[PET-OMat-S (machine-learned potential)] TaNb2V3N6 (space group P-6, No. 174): atomic volume = 10.7 A^3/atom
[MACE-MPA-0 (machine-learned potential)] Hf4Nb2CN5 (space group P-3m1, No. 164): compression modulus = 289 GPa
[GGA-PBE] chlorargyrite (AgCl), V(Ag)^0, Cl-rich environment, 32 atoms per supercell: defect formation energy = -0.55 eV
[r²SCAN] ilmenite NaSbO3 (space group R-3, No. 148), (11-20) surface plane, 10.7 Å thin film: IP = 7.34 eV
[r²SCAN] bütschliite K2CaC2O6, V(C)^0, 33-atom supercell, elemental reference states: defect formation energy = 7.89 eV
[r²SCAN] HfTi2Si3C6 (space group P31m, No. 157), Hf(Ti)^0, cell size N_atoms = 36: mean radial displacement of the defect's first coordination shell (positive outward) = 0.090 Å, maximum host-atom displacement = 0.094 Å
[PBE0@PBE] W2SSe3 (space group P2/m): calculated E_gap = 1.91 eV
[MEAM (force field)] Ag (space group R-3m, No. 166), (0001) surface plane, 21.0 Å thin film: specific surface energy = 0.82 J/m²; vs observed: Ag (Fm-3m): mean surface energy = 1.14 J/m² (crystal-vapour)
[LDA] B20 CoGe (space group P213), neutral Co vacancy, 32-atom cell, Ge-rich (remark: doubtful: it includes the strain energy of another functional's geometry): defect formation energy = 0.30 eV
[GGA-PBEsol] Hf4ZrTiN4 (space group Pm): mass density = 11.31 g/cm3, average nearest-neighbor distance = 2.214 Å, length of lattice vector a = 5.494 Å, cell length b = 3.176 Å, c lattice constant = 7.857 Å, angle between the a and c axes of the conventional cell = 103.3 degrees
[GGA-PBE] tetragonal LaC2 (space group I4/mmm): formation energy from the elements = -0.25 eV/atom; vs observed: formation enthalpy = -17 kcal/mol (298 K)
[GGA-PBEsol] fct FePt, (1 0 1) surface plane, 8.7 Å thin film: specific surface energy = 2.12 J/m²
[r²SCAN] HfTiN (space group Cmmm, No. 65), (0 1 0) surface plane, 14.9 Å thin film: average nearest-neighbor distance = 2.128 Å, extent of the slab's atomic coordinates along the surface normal = 14.07 Å, minimum nearest-neighbour distance = 2.084 Å
[GGA-PBEsol] ordered Ge0.5Si0.5O2 (space group P-421m, No. 113), V(Ge)^0, cell size N_atoms = 24 (remark: doubtful: the moment doesn't fit the electron count, so bands are partly filled on this k-mesh): net spin magnetisation per cell = 3.655 Bohr magnetons, highest spin moment of any atom = 0.467 Bohr magnetons
[GGA-PBEsol] wurtzite CuCl, (11-20) surface plane, 7.4 Å thin film: average nearest-neighbor distance = 2.234 Å, extent of the slab's atomic coordinates along the surface normal = 5.528 Å, minimum nearest-neighbour distance = 2.224 Å
[AM05] wurtzite BeTe (space group P63mc), neutral Be vacancy, 48-atom cell, Be-rich (remark: doubtful: it includes the strain energy of another functional's geometry): defect formation energy = 2.04 eV